r²SCAN+rVV10 predicts that Si$_{0.62}$B$_{0.23}$Al$_{0.15}$O$_{1.32}$N$_{0.33}$ glass (remark: a learned potential made the glass) has a density ρ of 2.327 g cm⁻³, a Young's modulus E of 82.1 GPa, an average cation coordination number of 3.73, a mean bond length ⟨d⟩ of 1.625 Å and an E$_{form}$ of -2.45 eV per atom. r2SCAN predicts that Zr$_{50}$Mo$_{15}$W$_{15}$B$_{20}$ glass (at.%) (remark: a learned potential made the glass) has a density ρ of 8.463 g cm⁻³, a mean coordination number of 11.8, a mean bond length ⟨d⟩ of 2.923 Å and an E$_{form}$ of -0.0300 eV per atom. r²SCAN+rVV10 gives Hf$_{0.68}$Lu$_{0.32}$O$_{0.74}$N$_{0.74}$ glass (remark: a learned potential made the glass) a density ρ of 9.755 g cm⁻³, a Young's modulus E of 144 GPa, an average cation coordination number of 5.63, a mean bond length ⟨d⟩ of 2.172 Å and an E$_{form}$ of -2.69 eV per atom. r2SCAN gives amorphous Fe82P10Co8 (remark: a learned potential made the glass) a density ρ of 7.440 g cm⁻³, a mean coordination number of 12.6, a mean bond length ⟨d⟩ of 2.578 Å and an E$_{form}$ of 0.000378 eV per atom. r²SCAN+rVV10 gives (CaO)$_{0.471}$(B$_2$O$_3$)$_{0.176}$(SiO$_2$)$_{0.353}$ glass (remark: a learned potential made the glass) a density ρ of 2.645 g cm⁻³, a Young's modulus E of 62.8 GPa, an average cation coordination number of 4.59, a mean bond length ⟨d⟩ of 1.983 Å and an E$_{form}$ of -3.04 eV per atom. r²SCAN+rVV10 gives amorphous Ag23As23S54 (remark: a learned potential made the glass) a density ρ of 4.405 g cm⁻³, a Young's modulus E of 27.8 GPa, a mean coordination number of 3.40, a mean bond length ⟨d⟩ of 2.463 Å and an E$_{form}$ of -0.0605 eV per atom. r²SCAN+rVV10 gives (Li$_2$O)$_{0.269}$(SiO$_2$)$_{0.462}$(B$_2$O$_3$)$_{0.208}$(Al$_2$O$_3$)$_{0.062}$ glass (remark: a learned potential made the glass) a density ρ of 2.271 g cm⁻³, a Young's modulus E of 57.3 GPa, an average cation coordination number of 3.77, a mean bond length ⟨d⟩ of 1.731 Å and an E$_{form}$ of -2.73 eV per atom. r²SCAN+rVV10 predicts that a-ZnO-Ga₂O₃-Al₂O₃ (16.2 mol% Ga₂O₃ and 8.8 mol% Al₂O₃, balance ZnO) (remark: a learned potential made the glass) has a density ρ of 5.005 g cm⁻³, a Young's modulus E of 98.5 GPa, an average cation coordination number of 4.26, a mean bond length ⟨d⟩ of 1.928 Å and an E$_{form}$ of -1.94 eV per atom. r²SCAN+rVV10 predicts that (La$_2$O$_3$)$_{0.333}$(HfO$_2$)$_{0.533}$(PbO)$_{0.067}$(TeO$_2$)$_{0.067}$ glass (remark: a learned potential made the glass) has a density ρ of 7.472 g cm⁻³, a Young's modulus E of 88.4 GPa, an average cation coordination number of 6.31, a mean bond length ⟨d⟩ of 2.322 Å and an E$_{form}$ of -3.50 eV per atom. r²SCAN+rVV10 predicts that As$_7$Sb$_{39}$Te$_{54}$ glass (at.%) (remark: a learned potential made the glass) has a density ρ of 5.879 g cm⁻³, a Young's modulus E of 22.4 GPa, a mean coordination number of 2.75, a mean bond length ⟨d⟩ of 2.875 Å and an E$_{form}$ of 0.0235 eV per atom. r²SCAN+rVV10 gives amorphous Ge30P10Se60 (remark: a learned potential made the glass) a density ρ of 4.089 g cm⁻³, a Young's modulus E of 19.0 GPa, a mean coordination number of 2.70, a mean bond length ⟨d⟩ of 2.370 Å and an E$_{form}$ of -0.149 eV per atom. r²SCAN+rVV10 predicts that Al$_{0.55}$Si$_{0.45}$O$_{1.05}$N$_{0.45}$ glass (remark: a learned potential made the glass) has a density ρ of 2.929 g cm⁻³, a Young's modulus E of 161 GPa, an average cation coordination number of 4.22, a mean bond length ⟨d⟩ of 1.766 Å and an E$_{form}$ of -2.47 eV per atom. r²SCAN+rVV10 gives amorphous Si66Al34 oxynitride with 45% N (remark: a learned potential made the glass) a density ρ of 2.910 g cm⁻³, a Young's modulus E of 171 GPa, an average cation coordination number of 4.09, a mean bond length ⟨d⟩ of 1.741 Å and an E$_{form}$ of -2.11 eV per atom. r2SCAN gives Cu$_{31}$Zr$_{19}$Nb$_{18}$B$_{32}$ glass (at.%) (remark: a learned potential made the glass) a density ρ of 7.210 g cm⁻³, a mean coordination number of 11.1, a mean bond length ⟨d⟩ of 2.617 Å and an E$_{form}$ of -0.199 eV per atom. r2SCAN gives W$_{51}$Co$_9$B$_{40}$ glass (at.%) (remark: a learned potential made the glass) a density ρ of 14.87 g cm⁻³, a mean coordination number of 11.2, a mean bond length ⟨d⟩ of 2.527 Å and an E$_{form}$ of 0.0174 eV per atom. r2SCAN gives Co$_{56}$Zr$_{17}$Fe$_{12}$B$_{15}$ glass (at.%) (remark: a learned potential made the glass) a density ρ of 7.844 g cm⁻³, a mean coordination number of 12.0, a mean bond length ⟨d⟩ of 2.560 Å and an E$_{form}$ of -0.0910 eV per atom. r²SCAN+rVV10 predicts that amorphous Si36Te64 (remark: a learned potential made the glass) has a density ρ of 4.301 g cm⁻³, a Young's modulus E of 18.1 GPa, a mean coordination number of 2.73, a mean bond length ⟨d⟩ of 2.529 Å and an E$_{form}$ of 0.0198 eV per atom. r²SCAN+rVV10 gives P$_5$Te$_{52}$Se$_{43}$ glass (at.%) (remark: a learned potential made the glass) a density ρ of 5.056 g cm⁻³, a Young's modulus E of 17.0 GPa, a mean coordination number of 2.17, a mean bond length ⟨d⟩ of 2.599 Å and an E$_{form}$ of 0.0935 eV per atom. r²SCAN+rVV10 gives (ZrO$_2$)$_{0.5}$(TiO$_2$)$_{0.333}$(Bi$_2$O$_3$)$_{0.111}$(HfO$_2$)$_{0.056}$ glass (remark: a learned potential made the glass) a density ρ of 5.998 g cm⁻³, a Young's modulus E of 110 GPa, an average cation coordination number of 6.04, a mean bond length ⟨d⟩ of 2.117 Å and an E$_{form}$ of -3.15 eV per atom. r²SCAN+rVV10 predicts that amorphous B50Zn22Si20Al8 oxide (remark: a learned potential made the glass) has a density ρ of 2.658 g cm⁻³, a Young's modulus E of 40.9 GPa, an average cation coordination number of 3.57, a mean bond length ⟨d⟩ of 1.622 Å and an E$_{form}$ of -2.49 eV per atom. r²SCAN+rVV10 gives amorphous Zn72W15Sn13 oxide (remark: a learned potential made the glass) a density ρ of 6.305 g cm⁻³, a Young's modulus E of 94.2 GPa, an average cation coordination number of 4.81, a mean bond length ⟨d⟩ of 1.989 Å and an E$_{form}$ of -1.78 eV per atom. r²SCAN+rVV10 gives As$_5$Sb$_{45}$Se$_{50}$ glass (at.%) (remark: a learned potential made the glass) a density ρ of 5.367 g cm⁻³, a Young's modulus E of 21.6 GPa, a mean coordination number of 2.63, a mean bond length ⟨d⟩ of 2.678 Å and an E$_{form}$ of -0.131 eV per atom. r²SCAN+rVV10 gives amorphous La50Hf35Pb15 oxide (remark: a learned potential made the glass) a density ρ of 7.409 g cm⁻³, a Young's modulus E of 78.3 GPa, an average cation coordination number of 5.97, a mean bond length ⟨d⟩ of 2.329 Å and an E$_{form}$ of -3.42 eV per atom. r²SCAN+rVV10 gives (SiO$_2$)$_{0.641}$(K$_2$O)$_{0.167}$(Na$_2$O)$_{0.115}$(MgO)$_{0.077}$ glass (remark: a learned potential made the glass) a density ρ of 2.410 g cm⁻³, a Young's modulus E of 45.1 GPa, an average cation coordination number of 4.93, a mean bond length ⟨d⟩ of 2.230 Å and an E$_{form}$ of -2.74 eV per atom. r²SCAN+rVV10 predicts that (Ta$_2$O$_5$)$_{0.442}$(Bi$_2$O$_3$)$_{0.327}$(TiO$_2$)$_{0.23}$ glass (remark: a learned potential made the glass) has a density ρ of 7.697 g cm⁻³, a Young's modulus E of 75.1 GPa, an average cation coordination number of 5.66, a mean bond length ⟨d⟩ of 2.098 Å and an E$_{form}$ of -2.56 eV per atom. r²SCAN+rVV10 predicts that Ga$_{25}$Ge$_{10}$Se$_{65}$ glass (at.%) (remark: a learned potential made the glass) has a density ρ of 4.586 g cm⁻³, a Young's modulus E of 27.3 GPa, a mean coordination number of 2.94, a mean bond length ⟨d⟩ of 2.413 Å and an E$_{form}$ of -0.417 eV per atom. a learned potential predicts that (SiO$_2$)$_{0.7}$(MgO)$_{0.3}$ glass has a density ρ of 2.395 g cm⁻³, an atomic density of 71.92 atoms/nm³ and an average cation coordination number of 4.185. a learned potential predicts that (Ta$_2$O$_5$)$_{0.333}$(SiO$_2$)$_{0.519}$(La$_2$O$_3$)$_{0.148}$ glass has a density ρ of 5.518 g cm⁻³, an atomic density of 67.87 atoms/nm³ and an average cation coordination number of 5.412. r²SCAN+rVV10 gives Ge$_{35}$Sb$_{20}$Te$_{27}$S$_{18}$ glass (at.%) (remark: a learned potential made the glass) a density ρ of 5.150 g cm⁻³, a Young's modulus E of 30.3 GPa, a mean coordination number of 3.00, a mean bond length ⟨d⟩ of 2.638 Å and an E$_{form}$ of -0.0151 eV per atom. r²SCAN+rVV10 predicts that (HfO$_2$)$_{0.621}$(Lu$_2$O$_3$)$_{0.242}$(SiO$_2$)$_{0.137}$ glass (remark: a learned potential made the glass) has a density ρ of 8.681 g cm⁻³, a Young's modulus E of 132 GPa, an average cation coordination number of 6.09, a mean bond length ⟨d⟩ of 2.133 Å and an E$_{form}$ of -3.67 eV per atom. r2SCAN gives amorphous Co73Fe15B12 (remark: a learned potential made the glass) a density ρ of 8.353 g cm⁻³, a mean coordination number of 12.2, a mean bond length ⟨d⟩ of 2.463 Å and an E$_{form}$ of 0.0582 eV per atom. a learned potential gives amorphous Ge16Se43.7Te40.3 a density ρ of 4.774 g cm⁻³, an atomic density of 29.47 atoms/nm³ and a mean coordination number of 2.387.